Simulation summary

Ag1 Ga1 Sc1 (C2/m) was studied in r2SCAN, where its spectral extent of optical hyperbolicity equals 0.00 eV and its average imaginary part of the interband relative permittivity (800–2500 nm) equals 35. Within r2SCAN, Au1 C2 Nb4 Sb1 (P-6m2) is found to have a spectral extent of optical hyperbolicity of 0.00 eV and an average imaginary part of the interband relative permittivity (800–2500 nm) of 54. Within r2SCAN, Cu1 Ga6 Ir5 (P2/m) is found to have a spectral extent of optical hyperbolicity of 0.00 eV and an average imaginary part of the interband relative permittivity (800–2500 nm) of 32. Within r2SCAN, In2 Pt1 Sr2 (C2/m) is found to have a spectral extent of optical hyperbolicity of 0.00 eV and an average imaginary part of the interband relative permittivity (800–2500 nm) of 29. Within r2SCAN, Al3 Cu7 Y2 (P2/m) is found to have a spectral extent of optical hyperbolicity of 0.00 eV and an average imaginary part of the interband relative permittivity (800–2500 nm) of 37. Within r2SCAN, Ni5Ga3 (Pbam) is found to have a spectral extent of optical hyperbolicity of 0.00 eV and an average imaginary part of the interband relative permittivity (800–2500 nm) of 56. Within r2SCAN, Cu4 Ga4 Sc3 (Immm) is found to have a spectral extent of optical hyperbolicity of 0.00 eV and an average imaginary part of the interband relative permittivity (800–2500 nm) of 34. Within r2SCAN, Ca4 Zn1 (P-421c) is found to have a spectral extent of optical hyperbolicity of 0.00 eV and an average imaginary part of the interband relative permittivity (800–2500 nm) of 35. Ag9 Cu1 (Cmmm) was studied in r2SCAN, where its spectral extent of optical hyperbolicity equals 0.00 eV and its average imaginary part of the interband relative permittivity (800–2500 nm) equals 1.2. Within r2SCAN, Bi1 In4 Mg1 (Cmcm) is found to have a spectral extent of optical hyperbolicity of 0.00 eV and an average imaginary part of the interband relative permittivity (800–2500 nm) of 94. Ca2ZnGa (P4/mmm) was studied in r2SCAN, where its spectral extent of optical hyperbolicity equals 0.00 eV and its average imaginary part of the interband relative permittivity (800–2500 nm) equals 32. Ga2 Ni1 Pr1 (Cmmm) was studied in r2SCAN, where its spectral extent of optical hyperbolicity equals 0.00 eV and its average imaginary part of the interband relative permittivity (800–2500 nm) equals 26. Within r²SCAN+rVV10, As2 Ca2 Te1 (I4/mmm) is found to have a spectral extent of optical hyperbolicity of 2.20 eV and an average imaginary part of the interband relative permittivity (800–2500 nm) of 6.7. Within r²SCAN+rVV10, Ba1 Ga1 Ni1 (C2/m) is found to have a spectral extent of optical hyperbolicity of 0.00 eV and an average imaginary part of the interband relative permittivity (800–2500 nm) of 33. Within r2SCAN, Ag1 La1 Sc2 (P4mm) is found to have a spectral extent of optical hyperbolicity of 0.00 eV and an average imaginary part of the interband relative permittivity (800–2500 nm) of 45. Within r2SCAN, Ba1 In2 Pt1 (Cmcm) is found to have a spectral extent of optical hyperbolicity of 0.00 eV and an average imaginary part of the interband relative permittivity (800–2500 nm) of 31. Ag4 La1 Sc5 (P4/mmm) was studied in r2SCAN, where its spectral extent of optical hyperbolicity equals 0.00 eV and its average imaginary part of the interband relative permittivity (800–2500 nm) equals 28. Within r2SCAN, C2 Ge2 Ta3 V1 (P3m1) is found to have a spectral extent of optical hyperbolicity of 0.00 eV and an average imaginary part of the interband relative permittivity (800–2500 nm) of 42. Ag6 Ba1 Pd6 (Immm) was studied in r2SCAN, where its spectral extent of optical hyperbolicity equals 0.00 eV and its average imaginary part of the interband relative permittivity (800–2500 nm) equals 36. Al1 Mg5 Rh6 (Immm) was studied in r2SCAN, where its spectral extent of optical hyperbolicity equals 0.00 eV and its average imaginary part of the interband relative permittivity (800–2500 nm) equals 16. MgHfZr6 (P4/mmm) was studied in r2SCAN, where its spectral extent of optical hyperbolicity equals 0.00 eV and its average imaginary part of the interband relative permittivity (800–2500 nm) equals 50. Within r2SCAN, La2Rh4GaP3 (P-4m2) is found to have a spectral extent of optical hyperbolicity of 0.00 eV and an average imaginary part of the interband relative permittivity (800–2500 nm) of 30. Within r2SCAN, Pd1 Sr1 Zn2 (R3m) is found to have a spectral extent of optical hyperbolicity of 0.00 eV and an average imaginary part of the interband relative permittivity (800–2500 nm) of 29. Y4Ni3Ag (Pmm2) was studied in r2SCAN, where its spectral extent of optical hyperbolicity equals 0.00 eV and its average imaginary part of the interband relative permittivity (800–2500 nm) equals 35.